{"formula": "monoclinic Ga2Al2PSb3", "sg": "Pm, #6", "case": "+2.25% (001) biaxial strain", "xc": "r²SCAN", "lowest optical phonon at the zone centre (negative if imaginary) [cm⁻¹]": 53.16}
{"formula": "HfNbCr2Mo4", "sg": "P4/mmm", "xc": "SevenNet-0 (machine-learned potential)", "lowest optical phonon at the zone centre (negative if imaginary) [cm⁻¹]": 51.19}
{"formula": "rhombohedral Sc2Se2Te", "sg": "R3m, #160", "xc": "PBE+D3(BJ)", "lowest optical phonon at the zone centre (negative if imaginary) [cm⁻¹]": 63.00}
{"formula": "tetragonal KTi2CP", "sg": "P4mm, #99", "case": "-2.25% (110) biaxial strain", "xc": "r²SCAN", "lowest optical phonon at the zone centre (negative if imaginary) [cm⁻¹]": 88.11}
{"formula": "trigonal magnesium sulfide (MgS)", "sg": "P3m1, #156", "experiment": "MgS (Fm-3m): refractive index = 2.268 (at 589 nm, 298 K); MgS (rock salt, Fm-3m): electronic permittivity = 5.1", "xc": "PBE", "lowest optical phonon at the zone centre (negative if imaginary) [cm⁻¹]": 35.59, "mean electronic relative permittivity": 4.039, "long-wavelength refractive index (mean over directions)": 2.010, "birefringence (extraordinary less ordinary index)": 0.006}
{"formula": "trigonal In2Ga2Se3Te", "sg": "P3m1, #156", "xc": "LDA", "lowest optical phonon at the zone centre (negative if imaginary) [cm⁻¹]": 19.34}
{"formula": "tetragonal AgNa2N", "sg": "P4/mmm, #123", "xc": "PET-OMat-S (machine-learned potential)", "lowest optical phonon at the zone centre (negative if imaginary) [cm⁻¹]": 55.84}
{"formula": "Co3Pd5Ni2", "sg": "P3m1", "xc": "EAM (force field)", "lowest optical phonon at the zone centre (negative if imaginary) [cm⁻¹]": 30.91}
{"formula": "CdZnCl4", "case": "sheet, +1% biaxial strain in its plane", "xc": "PET-OMat-S (machine-learned potential)", "lowest optical phonon at the zone centre (negative if imaginary) [cm⁻¹]": 51.92}
{"formula": "trigonal BaGa2H2", "sg": "P-3m1, #164", "xc": "PBEsol", "lowest optical phonon at the zone centre (negative if imaginary) [cm⁻¹]": 101.8}
{"formula": "tetragonal TiPtSi2", "sg": "P4/mmm, #123", "xc": "MACE-MPA-0 (machine-learned potential)", "lowest optical phonon at the zone centre (negative if imaginary) [cm⁻¹]": 73.69}
{"formula": "Pb6SSe3Te2", "sg": "P3m1", "xc": "PBEsol", "lowest optical phonon at the zone centre (negative if imaginary) [cm⁻¹]": 25.80}
{"formula": "tin diselenide (SnSe2)", "case": "two-dimensional crystal", "xc": "rev-vdW-DF2", "lowest optical phonon at the zone centre (negative if imaginary) [cm⁻¹]": 102.0}
{"formula": "NaRuO2", "sg": "R-3m", "case": "-4.5% uniaxial strain along [0001]", "xc": "PBE", "lowest optical phonon at the zone centre (negative if imaginary) [cm⁻¹]": 184.1}
{"formula": "trigonal Cs2ZrWCl6", "sg": "P-3m1, #164", "xc": "PET-MAD-S 1.6 (machine-learned potential)", "lowest optical phonon at the zone centre (negative if imaginary) [cm⁻¹]": -140.0}
{"formula": "cubic RbTl2Bi", "sg": "Fm-3m, #225", "xc": "PBE", "lowest optical phonon at the zone centre (negative if imaginary) [cm⁻¹]": 50.39}